1. Mo2Ir3Co3 (space group Pm), ε_[100] = +1.5%, uniaxial: GGA-PBEsol average volume per atom 13 Å^3/atom